bismuthinite (bismuth(III) sulfide) [Pnma, No. 62] was studied in r2SCAN+rVV10 (remark: the highest polar mode's), where its transverse optical phonon frequency at the Γ point equals 305 cm^-1.
magnesium aluminate spinel was studied in PBEsol (remark: the highest polar mode's), where its transverse optical phonon frequency at the Γ point equals 660 cm^-1.
Within revPBE+D3, griceite (lithium fluoride) is found to have a transverse optical phonon frequency at the Γ point of 318 cm^-1. Experiment gives it a zone-centre TO phonon of 308 cm⁻¹ (table mostly at 300 K).
1T-zirconium disulfide was studied in revPBE (remark: it relaxed far from the starting structure; the highest polar mode's), where its transverse optical phonon frequency at the Γ point equals 321 cm^-1.